amorphous InGaZnO₄ with 6.9 OH groups/nm², surface O atom (bonded to Zn and Ga, and to C of the adsorbate; 0.4 Å below the adsorbate-free surface's top heavy atom) beside intact adsorbed CF2, coverage 0.86 per nm² / r2SCAN ΔSCF on r2SCAN+rVV10 geometries (remark: its lab check passed, but had no case like this; one small patch, and a learned potential made the glass; the surface is metastable, as it has a lower form; a bond of the surface opens) / O 1s binding energy (referenced to the vacuum level of the adsorbate-free surface, calibrated to one measured line) 536.71 eV / ΔEB(O 1s) relative to the substrate line 2.16 eV / initial-state term of ΔEB(O 1s) relative to the substrate line 1.13 eV / final-state component of the O 1s CLS (referenced to the substrate line) 1.03 eV
PH3 adsorbed on Si-terminated IrSi(011) (axes b < a < c) / rev-vdW-DF2 (remark: this method missed its lab check on binding energies) / harmonic Gibbs free energy of adsorption at 10 Pa and 200 °C 0.02 eV / harmonic Gibbs free energy of adsorption at 10 Pa and 300 °C 0.26 eV / harmonic Gibbs free energy of adsorption at 10 Pa and 400 °C 0.51 eV
amorphous In-Zn oxide (In:Zn = 1:2), In atom (bonded to 5 O; 3.61 Å from the defect) at an O vacancy holding two H (charge 0; as two H on metals; the missing O was bonded to 2 In and 2 Zn; nearest metals Zn at 1.9 Å, In at 2.1 Å, In at 2.2 Å, Zn at 3.0 Å and Zn at 3.3 Å) / HSE06 on r2SCAN geometries (remark: such values missed their lab check, which had only other elements; a learned potential made the glass; the sign means little, as η is near 1) / ¹¹⁵In C_Q -138 MHz
reaction RhCp(CO)2* → Rh(cyclo[CCHCHCHCH])(CO)2* + H* on Rh(111) precovered with 5.1 H per nm², 1.57 nm² cell / rev-vdW-DF2 (remark: this method missed its lab check on clean surfaces' barriers) / activation barrier relative to the adsorbed reactant 0.60 eV / ETS − E(gas-phase reactant) -2.53 eV / ΔETS relative to the clean surface (gas-phase reference for both) 0.11 eV
CH2CHCHCCCH2 adsorbed on Al/Ir-terminated IrAl(110) / RPBE//rev-vdW-DF2 (remark: the same calculation in rev-vdW-DF2 missed its lab check) / adsorption energy ΔE_ads (exothermic negative) -1.84 eV / formation energy relative to CH₄(g) and H₂(g) 7.94 eV
RuO₄ on Ru(0001) / optB88-vdW//rev-vdW-DF2 (remark: the same calculation in rev-vdW-DF2 missed its lab check on binding energies; some starts fell apart, so it may be short-lived) / harmonic Gibbs free energy of adsorption at 10 Pa and 200 °C -3.49 eV / harmonic Gibbs free energy of adsorption at 10 Pa and 300 °C -3.25 eV / harmonic Gibbs free energy of adsorption at 10 Pa and 400 °C -3.00 eV
gaseous Ta(OH)⁺, quartet, cation of: hydroxotantalum / ωB97M-V//ωB97X-D3(BJ) (remark: the doublet is spin-contaminated, so the true gap may differ much; a ground state's spin is unsure) / change in electronic energy from quartet to doublet 0.13 eV
the aqueous cleavage of the Si-O bond of Si(C2H5)(OH)2-OSiH3 (a cluster model of a low-k film or a silane's monolayer) by acid hydrolysis with H3O⁺, 3 further explicit waters, etchant at 1 mol/L, associative path / ωB97M-V/C-PCM//B3LYP-D4 (remark: this method missed its lab check; probably too high, as the hydronium must stay beside the bond) / ΔG‡ at 25 °C (maximum rise in G from the reactants or any prior minimum) 91.5 kJ mol⁻¹ / lg(k/s⁻¹) per bond from Eyring theory at 25 °C and c(etchant) = 1 mol/L -3.2
polar orthorhombic ZrO₂ (space group Pca2_1) with 3.12% of the cations replaced by La and 1.56% of the anions replaced by F, stress-free, one quasi-random Zr31LaO63F cell / r2SCAN+rVV10 / ECN of F 2.9 / mean F bond length 2.202 angstrom
gas-phase HCl activation by Co(CO)₃ through oxidative addition to yield CoHCl(CO)₃ / ωB97X-D3(BJ) / Hirshfeld atomic charge on cobalt in reactant 1 0.06 e / r(Cl-H) for the reacting bond of reactant 2 1.28 angstrom / second-reactant Mayer bond order for the Cl–H bond that undergoes reaction 0.99 / Hirshfeld partial charge on the Cl atom of the second reactant -0.13 e
bare Cu(111) slab, reaction Hf(NMe2)4 → Hf(NMe2)3* + NMe2* (Hf(NMe2)4 = tetrakis(dimethylamido)hafnium) at a full inhibitor layer of 1,3-dimethylimidazol-2-ylidene (bound by IMe → C5H7N2* + ½ H2; 3.4 per nm²), 1.48 nm² cell / rev-vdW-DF2//r2SCAN+rVV10 (remark: not checked against measurements; from a constrained structure, not a true saddle; the inhibitors move aside, over an unknown barrier) / transition-state energy relative to the separated reactants 3.19 eV / activation barrier relative to the adsorbed state 3.80 eV
interstitial molecular O₂ in amorphous gallium zinc oxide (Ga:Zn = 5:1), charge -1, as a superoxide ion, with O bonded to no metal, and O bonded to Ga at 2.14 Å, Ga at 2.33 Å / r2SCAN (remark: a learned potential made the glass) / O–O bond distance 1.324 angstrom / highest harmonic wavenumber of the defect with the host atoms frozen 1162 cm-1 / ⟨q_Bader⟩ of those O atoms -0.41 e
Si (elemental silicon), Si–Sn defect pair (Siᵢ–Sn_Si), charge +1, spin 1/2, about Cs symmetry, nucleus: Si with 4 Si at 2.35 to 2.36 Å, 4.5 Å from the atom with the most spin, mean of 2 alike / DD-PBE0 on HSE06 geometries (remark: this charge is never the stable one; the isotropic part lacks core polarization) / A_iso(²⁹Si) -64.9 MHz / axial spin-dipolar term b of the ²⁹Si A-tensor (A∥ = a_iso + 2b) -2.05 MHz
breakdown of SiH(CH₃)₃ already adsorbed on nickel (111) into SiH(CH₃)₂* and CH₃* / RPBE//rev-vdW-DF2 (remark: it probably has a faster way to split; the reactant is unbound in this method, so this means little) / activation barrier relative to the adsorbed reactant 1.84 eV
Pbcn HfO₂ (110) slab in vacuum (4 cation layers), indexed on a 4.9 × 5.7 × 5.2 Å cell, with 2 H2O taken up on each face per 39 Å² cell / r2SCAN+rVV10 (remark: not checked against measurements) / eff. coordination no., cation layer 1 from the surface, avg. of both faces 5.8 / eff. coordination no., cation layer 2 from the surface, avg. of both faces 5.9
gaseous AlH2(OiPr), name: dihydrido(isopropoxo)aluminium / ωB97M-V//ωB97X-D3(BJ) / energy of the relaxed cation relative to the cation at the neutral geometry -0.79 eV